DFT results

Formula; Symmetry; System; Functional; Remark; Result
MnGeO4; P2/c; -; r²SCAN; -; "largest atomic magnetic moment 2.45 Bohr magnetons; magnetization 0.00 T; energy by which FM order is favored over the best competing order -6 meV per magnetic atom"
Zn2Ge5(NH2)4S10; I-4; (100) surface; r²SCAN; perhaps lowered by a distortion; surface formation energy 0.21 J m⁻²
Ti3Mn4AlH; Pmmm; -; GGA-PBEsol; -; "largest atomic magnetic moment 1.34 Bohr magnetons; magnetization 0.38 T; Fermi-level spin polarization magnitude 70 %; energy by which FM order is favored over the best competing order 31 meV per magnetic atom"
(111)-oriented CaNi4Ga2 surface; P42/mnm, No. 136; non-spin-polarized; r²SCAN; -; work function Φ 3.61 eV